DFT results

[DFT-r2SCAN] InZr3N2 (P63/mmc), (0001) surface, ending in Zr over N, Zr and N: work function Φ = 4.46 eV
[r²SCAN+U] Sr₂NiTeO₆ (Fm3̄m), (110) facet, outermost layer 2 O, subsurface Sr₂NiTeO₂, from the bulk band edges: VBM depth below vacuum = 6.84 eV
[DFT-r2SCAN] LiMgAuSn (F4̄3m), (111) facet, outermost layer Li, subsurface Sn: work function Φ = 2.89 eV
[DFT-HSE06] K2TeO3 (P-3), interstitial O (remark: further charges may be stable): (0/-1) charge transition level above the VBM = 3.22 eV, (0/-1) charge transition level below the CBM = 1.54 eV, (-1/-2) charge transition level above the VBM = 3.28 eV, (-1/-2) charge transition level below the CBM = 1.48 eV
[DFT-r2SCAN] VGe₂ (P6₂22), (101̄0) facet, outermost layer a half layer of Ge, subsurface V: work function Φ = 4.38 eV
[r²SCAN+rVV10] GeAsTe2 (Pmmm), (001) surface, ending in AsTe over GeTe: work function Φ = 4.45 eV
[r²SCAN+U] Nb9WO25 (C2), (001) surface, ending in half a plane of O over Nb, O, half a plane of O and Nb: work function Φ = 3.32 eV
[r²SCAN with HSE06 band edges] HfZr3O8 (I-42m), Al on Hf's site: spectral width of the emission at T = 300 K (e⁻ capture, initial q = 0) = 0.81 eV
[DFT-r2SCAN] LaIr2Si2 (I4/mmm), (101) surface, ending in Si over Ir: outward relaxation of surface Si atoms relative to the slab center = 0.06 Å
[DFT-HSE06] CaMnSn (P4/nmm), (001) surface, ending in Ca over Sn, from the bulk band edges: electron affinity = 2.26 eV
[r²SCAN+rVV10] Ba₂SrCaSe₄ (P2/m), (201̄) facet, outermost layer a half layer of SrCa, subsurface Se, from the bulk band edges: VBM depth below vacuum = 4.10 eV
[r²SCAN with HSE06 band edges] Sr₂V₂O₇ (C2/m), La(Sr) center: zero-phonon line (ZPL) for hole capture at q = 0 = 4.03 eV, Franck–Condon shift for hole capture at charge 0 = 0.37 eV, emission maximum assuming radiative hole capture by a center of charge 0 = 3.66 eV, full width at half maximum of the emission band at 300 K for hole capture at charge 0 = 0.33 eV
[r²SCAN with HSE06 band edges] Cu4CdZnSn2S8 (P-42m), Sb on Sn's site, site 1d at 0.5 0.5 0: number of unpaired electrons (q = +1) = 0.00, number of unpaired electrons (q = 0) = 1, number of unpaired electrons (q = -1) = 0.00
[DFT-r2SCAN] Nb4FeP (P4/mcc), (110) surface, ending in half a plane of Nb over Nb: surface energy = 2.61 J m-2
[r²SCAN with HSE06 band edges] ErBi₂O₄Cl (P4/mmm), v(Cl) center, growth conditions giving the lowest defect formation energy: formation energy at the VBM for charge state +1 = -1.91 eV, formation energy at the VBM for charge state 0 = 0.54 eV
[DFT-r2SCAN] MgZn₂Se₃ (Cc), (331̄) facet, outermost layer MgZn₂Se₃, subsurface MgZn₂Se₃, from the bulk band edges: VBM depth below vacuum = 6.17 eV
[DFT-r2SCAN] Ho₆Co₂Al (Immm), (011) facet, outermost layer a half layer of Al, subsurface Ho: outward relaxation of surface Al atoms relative to the slab center = -0.35 Å
[DFT-r2SCAN] cubic In₂O₃, Hᵢ-C(O) associate (remark: C_O–H_i(+7) may not be converged; the host may rearrange around C_O–H_i(+5); C_O–H_i(+5) may not be converged): (+7/+5) charge transition level above the VBM = 0.16 eV
[r²SCAN+rVV10] SrLaI₄ (C2/c), (111̄) facet, outermost layer I, subsurface I: outward relaxation of surface I atoms relative to the slab center = 0.01 Å
[r²SCAN+rVV10 with HSE06 band edges] wurtzite ZnTe, F(Te) center, growth conditions giving the lowest defect formation energy: E_form (E_F at midgap) = 2.03 eV
[r²SCAN with HSE06 band edges] Na2Te2O5 (C2/c), C on O's site, site 8f at 0.15 0.5 0.25 (remark: further charges may be stable): number of unpaired electrons (q = +4) = 0.00, number of unpaired electrons (q = +3) = 1, number of unpaired electrons (q = +2) = 0.00, number of unpaired electrons (q = 0) = 0.00, number of unpaired electrons (q = -2) = 0.00
[r²SCAN+rVV10 with HSE06 band edges] HgZn₂Se₃ (Cc), Zn(Hg) center, growth conditions giving the lowest defect formation energy: formation energy at the VBM for charge state 0 = 0.00 eV
[r²SCAN+rVV10] Mn₀.₂₅Sn₀.₇₅S (Pnma), configurationally random alloy (remark: The cell didn't keep the structure that is given, since its atoms moved up to 1.4 Å from their sites, so its values are those of a distorted form): cell volume per atom = 23.5 Å³/atom
[DFT-r2SCAN] Ba₃MgGeN₄ (Pnna), (011) facet, outermost layer a half layer of MgN₂, subsurface Ba, from the bulk band edges: electron affinity = 0.77 eV